Calculated properties

| Crystal | Space group | Functional | Remark | Average altermagnetic spin splitting (HSE06) [eV] |
|---|---|---|---|---|
| Co2ClF5 | C2 | a study of an altermagnet's splitting in HSE06 (with r2SCAN's k-mesh correction) | - | 0.083 |
| ramsdellite MnO2 | Pnma | a study of an altermagnet's splitting in HSE06 (with r2SCAN+U+rVV10's k-mesh correction) | from a coarse k-mesh | 0.036 |
| lithium copper iron fluoride (LiCuFeF6) | P42nm | a test of r2SCAN's magnetic order (no splitting calculated) | - | 0.000 |
| lithium lanthanum manganese telluride (LiLaMnTe3) | Cmcm | a test of r2SCAN's magnetic order (no splitting calculated) | - | 0.000 |
| NiMnAsO4F | C2/c | a study of an altermagnet's splitting in HSE06 (with r2SCAN+U's k-mesh correction) | - | 0.086 |
| perovskite CuRbF3 | I4/mcm | a test of r2SCAN's magnetic order (no splitting calculated) | - | 0.000 |
| molybdenum oxide (Mo2O5) | C2/c | a test of r2SCAN+U's magnetic order (no splitting calculated) | - | 0.000 |
| FeO2H2F | Cc | a study of an altermagnet's splitting in HSE06 (with r2SCAN's k-mesh correction) | - | 0.049 |
| potassium chromium oxide (KCrO2) | I-42d | a test of r2SCAN's magnetic order (no splitting calculated) | - | 0.000 |
| Tl2FePd3S6 | P-3m1 | a test of r2SCAN's magnetic order (no splitting calculated) | - | 0.000 |
| FeClF2 | Cc | a study of an altermagnet's splitting in HSE06 (with r2SCAN+U's k-mesh correction) | - | 0.026 |
| Mn3HF5 | I41md | a test of r2SCAN+U's magnetic order (no splitting calculated) | - | 0.000 |
| niobium technetium oxide (NbTcO4) | P-421m | a study of an altermagnet's splitting in HSE06 (with r2SCAN's k-mesh correction) | from a coarse k-mesh | 0.111 |
| CrBrF2 | I41/amd | a study of an altermagnet's splitting in HSE06 (with r2SCAN+U's k-mesh correction) | from a coarse k-mesh | 0.046 |
| silver iron fluoride (AgFeF5) | C2/c | a study of an altermagnet's splitting in HSE06 (with r2SCAN+rVV10's k-mesh correction) | - | 0.022 |
| potassium copper palladium fluoride (K2CuPdF6) | I4/mmm | a test of r2SCAN's magnetic order (no splitting calculated) | - | 0.000 |
| potassium manganese bromide (KMnBr3) | Pnma | a study of an altermagnet's splitting in HSE06 (with r2SCAN+U+rVV10's k-mesh correction) | from a coarse k-mesh | 0.010 |
| TaMnO3F | P41 | a study of an altermagnet's splitting in HSE06 (with r2SCAN+U's k-mesh correction) | from a coarse k-mesh | 0.078 |
| double perovskite OsCrCa2O6 | - | a test of r2SCAN's magnetic order (no splitting calculated) | - | 0.000 |
| sodium copper manganese chloride (Na2CuMnCl6) | P21/c | a study of an altermagnet's splitting in HSE06 (with r2SCAN+rVV10's k-mesh correction) | from a coarse k-mesh | 0.031 |
| samarium manganese iron oxide (Sm4MnFe3O12) | P21/c | a study of an altermagnet's splitting in HSE06 (with r2SCAN's k-mesh correction) | from a coarse k-mesh | 0.140 |
| potassium silver iridium fluoride (KAgIrF7) | C2/c | a study of an altermagnet's splitting in HSE06 (with r2SCAN's k-mesh correction) | from a coarse k-mesh | 0.035 |
| Li2MnS2 | I212121 | a study of an altermagnet's splitting in HSE06 (with r2SCAN's k-mesh correction) | from a coarse k-mesh | 0.057 |
| sodium cobalt fluoride (NaCoF4) | P21/c | a study of an altermagnet's splitting in HSE06 (with r2SCAN+U's k-mesh correction) | - | 0.018 |